| Formula | Symmetry | Method | Result |
|---|---|---|---|
| CoZr₆Br₁₅ | Im-3m | r2SCAN+rVV10 | B/G ratio 1.48; longitudinal elastic wave velocity (vl) 3.58 km/s; S-wave velocity VS 2.13 km/s; vm 2.36 km/s; Debye temp. 233 K; minimum lattice thermal conductivity 0.48 W m-1 K-1 |
| chromium arsenate (CrAsO₄) | Cmmm | r2SCAN+U | pressure derivative of the band gap 18.1 meV/GPa; calculated change in band gap per unit volumetric strain -4.29 eV; calculated slope of the minimum direct gap vs. ln(V/V0) -4.41 eV; slope of ln(magnetic moment) vs. ln(volume) 0.17; hydrostatic bulk modulus 236 GPa |